Calculated properties

1. amorphous InGaZnO4 (cooled at 3 K/ps), O atom (bonded to 2 Ga and 1 Zn; 2.48 Å from the defect) at an O vacancy holding two H (charge 0; as two H on metals; the missing O was bonded to 3 Ga; nearest metals Ga at 1.6 Å, Ga at 2.1 Å, Ga at 2.8 Å, Ga at 2.9 Å and Zn at 3.3 Å): LAK on r2SCAN geometries (remark: such values missed their lab check; a learned potential made the glass; includes a lasting rearrangement of the glass) quadrupole coupling C_Q of ¹⁷O -4.12 MHz
2. bare Ir(111), surface Ir atom (bonded to 9 Ir, and to Br of the adsorbate; 0.1 Å above the adsorbate-free surface's top heavy atom; one of 5 alike) beside reacted SiBr4 (split into Br2Si (on Ir) and 2 × Br (on Ir)), coverage 0.98 per nm²: r2SCAN on r2SCAN+rVV10 geometries (remark: other products may be lower) Bader charge of Ir (ground state) 0.04 e, Bader charge of Ir (with the core hole, counting its charge) -0.12 e
3. gaseous RhCl: ωB97M(2)//PBE0-D3(BJ) (remark: spin-orbit coupling is treated only roughly) energy of the broken-symmetry singlet relative to the triplet 26.7 kJ/mol
4. Pd2Sn (space group Pnma), r2SCAN-relaxed structure, b < a < c: LAK product ρλ of resistivity and mean free path (constant mean free path, along a) 13.8 ×10⁻¹⁶ Ω m², product ρλ of resistivity and mean free path (constant mean free path, along b) 11.8 ×10⁻¹⁶ Ω m², product ρλ of resistivity and mean free path (constant mean free path, along c) 17.9 ×10⁻¹⁶ Ω m², product ρλ of resistivity and mean free path (constant mean free path, from the conductivity's mean over directions) 14.1 ×10⁻¹⁶ Ω m²
5. Si, Nb(Si), charge state -1, S = 1, approximately Td symmetry: DD-PBE0 on HSE06 geometries net spin on all the Nb atoms 1.30 electrons, net spin on all the Si atoms 0.70 electrons
6. reaction in water with HCl and Hf(OH)3(OAl(OH)2(H2O)) as reactants and Al(OH)3(H2O) and HfCl(OH)3 as products, un-ionized molecules at 1 M in pure water, without explicit solvation: PBE0-D3(BJ)/SMD//B3LYP-D4 (remark: checked against only a few measurements) Gibbs energy of reaction at 25 °C -29.5 kJ/mol
7. a-InGaZnO (In:Ga:Zn = 2:3:1), O atom (bonded to 2 In and 1 Ga; 2.26 Å from the defect) at an O vacancy (charge +2; the missing O was bonded to 2 In, 1 Ga and 1 Zn; nearest metals Ga at 1.7 Å, Zn at 2.1 Å, In at 2.4 Å, In at 2.5 Å and In at 3.5 Å): LAK on r2SCAN geometries (remark: such values missed their lab check; a learned potential made the glass; includes a lasting rearrangement of the glass) quadrupole coupling C_Q of ¹⁷O 5.43 MHz
8. the aqueous oxidation of the Ge-S bond of GeH2(OH)-SGeH3 (a cluster model of GeS2) by Br2, 3 further explicit waters, etchant at 1 mol/L, multistep oxidation: PBE0-D3(BJ)/SMD//B3LYP-D4 (remark: this method missed its lab check; no saddle was found, so a constrained structure stands in for it; in ωB97M-V/SMD it lies below a neighboring minimum, so is no barrier from that side) Gibbs energy of the first transition state relative to the separated reactants (S-Br forms, 25 °C) 26.5 kJ/mol, Gibbs energy of the fourth transition state relative to the separated reactants (Br-Br breaks, 25 °C) -24.0 kJ/mol
9. the aqueous cleavage of the In-O bond of In(OH)2(H2O)-OSn(OH)3 (a cluster model of an oxide of In, Ga, Zn or Sn, such as IGZO or ITO) by F⁻, 3 further explicit waters, etchant at 1 mol/L, a path on which the metal first binds the new group: ωB97M-V/SMD//B3LYP-D4 (remark: this method missed its lab check; the change with temperature is unreliable; the metal has fewer neighbors than in many solids, so may react far more easily than its film; the metal may hold too few waters; ωB97M-V's barriers on metals are below measured ones; forms with a further bridge, which can be much lower, were left out) Gibbs energy barrier at 80 °C (largest rise from the reactants or any minimum reached first) 34.5 kJ/mol, log10 of the Eyring rate per bond in s⁻¹ (80 °C, 1 mol/L of etchant) 7.8
10. gas-phase dissociation Hf(CH2SiMe3)Cl3 → HfCl3 + CH2SiMe3: PBE0-D3(BJ)//ωB97X-D3(BJ) (remark: not checked against measurements) bond dissociation energy at 0 K 3.50 eV
11. TaC (space group Fm-3m), N randomly substituted for C, c = 12.0/100 per lattice site, or 24% relative to C sites only, static ions, directional average: LDA + Kubo-Greenwood on PBEsol geometries (remark: not checked against measurements) residual resistivity 19.8 μΩ cm, residual resistivity per defect concentration 1.6 μΩ cm per % of sites
12. process e⁻ + Au(N2) → Au⁻ + N2 (DEA, gas phase): r2SCAN-D4//ωB97X-D3(BJ) (remark: not checked against measurements) thermochemical threshold energy at 0 K -2.22 eV